Simulation summary

Within optB88-vdW//rev-vdW-DF2, HCOOH* → HCOO* + H* on Rh(111) precovered with 1.3 hfac nm⁻² (1.57 nm² cell, hfac: hexafluoroacetylacetonate) (remark: the same calculation in rev-vdW-DF2 missed its lab check on clean surfaces' barriers) is found to have an activation barrier relative to the adsorbed reactant of 0.49 eV and a reverse barrier height, E<sub>b</sub>,rev, from products at infinite separation on the surface of 1.04 eV.
loss of one H atom from adsorbed HCHO to the surface, forming HCO* and H*, on Al-terminated NiAl(100) was studied in optB88-vdW//rev-vdW-DF2 (remark: the same calculation in rev-vdW-DF2 missed its lab check), where its activation barrier relative to the adsorbed reactant equals 0.80 eV and its transition-state energy referenced to the vapour-phase reactant equals -2.02 eV.
Within RPBE//rev-vdW-DF2, the reaction Ru(cyclo[CH2CHCHCHCHCH])(cymene)* → Ru(cymene)* + cyclo[CH2CHCHCHCHCH]* on Ru(10-11) (cymene: p-cymene) (remark: an adsorbate's ring lies on the surface, and has nearly left its metal; only an estimate, as no saddle converged) is found to have an activation barrier relative to the adsorbed reactant of 0.00 eV.
Within rev-vdW-DF2, the reaction Ir(EtCp)(cod)* → Ir(EtCp)* + cod* on Ir(111) precovered with 0.6 (EtCp) per nm² (1.61 nm² cell, cod: 1,5-cyclooctadiene) (remark: this method missed its lab check on clean surfaces' barriers; a lower path, on which other bonds change too, may exist; DFT didn't follow the whole path) is found to have an activation barrier relative to the adsorbed reactant of 1.93 eV and a transition-state energy referenced to the vapour-phase reactant of 0.68 eV.
Within optB88-vdW//rev-vdW-DF2, Si<sub>2</sub>H<sub>6</sub>(ad) → 2 SiH<sub>3</sub>(ad) on Mo(321) (N(CH<sub>3</sub>)<sub>2</sub> precoverage: 3.6 nm⁻²) (lateral cell area: 1.11 nm²) (remark: the same calculation in rev-vdW-DF2 missed its lab check on clean surfaces' barriers; an adsorbed state may be short-lived; only a state on top of the layer, and a chemisorbed one may have been missed; it may split as it lands; the layer rearranges into a higher form than its reference, and a lower one may exist; getting through the layer probably has a higher barrier; only an estimate, as no saddle converged) is found to have an activation barrier relative to the adsorbed reactant of 0.36 eV.
Within r2SCAN+rVV10//rev-vdW-DF2, the reaction Ru(chd)(CO)3* → Ru(CO)3* + chd* on Al-terminated RuAl(100) precovered with 1.9 CH3CH(CH2)CH3 per nm² (1.61 nm² cell, chd: 1,3-cyclohexadiene) (remark: the same calculation in rev-vdW-DF2 missed its lab check on clean surfaces' barriers; a lower path may have been missed; DFT didn't follow the whole path) is found to have an activation barrier relative to the adsorbed reactant of 0.73 eV.
Within rev-vdW-DF2, loss of NO from adsorbed Co(CO)<sub>3</sub>(NO), giving Co(CO)<sub>3</sub>* and NO*, on Si-terminated CoSi<sub>2</sub>(111) already carrying 2.7 N(CH<sub>3</sub>)<sub>2</sub> per nm² (lateral cell area: 1.12 nm²) (remark: this method missed its lab check on clean surfaces' barriers; DFT didn't follow the whole path) is found to have an activation barrier relative to the adsorbed reactant of 0.27 eV.